1. amorphous In-Ga-Zn-O (In:Ga:Zn = 2:1:2), In atom (neighbours O at 2.06, 2.08, 2.13, 2.20 and 2.28 Å; nearest metal Zn at 3.10 Å; 2.53 Å from the defect) at interstitial H (charge +1; as a hydroxyl; nearest metals In at 2.5 Å, Zn at 2.7 Å, In at 2.8 Å, Ga at 2.9 Å and In at 3.1 Å): LAK on r2SCAN geometries (remark: such values missed their lab check, which had only other elements; a learned potential made the glass; the sign means little, as η is near 1) ¹¹⁵In quadrupole coupling C_Q (eQV_zz/h) -334 MHz, quadrupolar asymmetry parameter η_Q 1
2. bare Cu(100) surface, reaction aniline → C6H6N* + H* (by C-H scission), surface cell area 1.01 nm², p = 10 Pa: transition-state theory on r2SCAN+rVV10 (remark: this method missed its lab check on sticking probabilities; assumes that the H is carried off; with estimated vibrations) log10(r_net / s⁻¹) per site at 150 °C, competing reactions neglected -2.3, log10(r_net / s⁻¹) per site at 250 °C, competing reactions neglected 0.3, log10(r_net / s⁻¹) per site at 350 °C, competing reactions neglected 0.4, log10(r_net / s⁻¹) per site at 450 °C, competing reactions neglected 0.3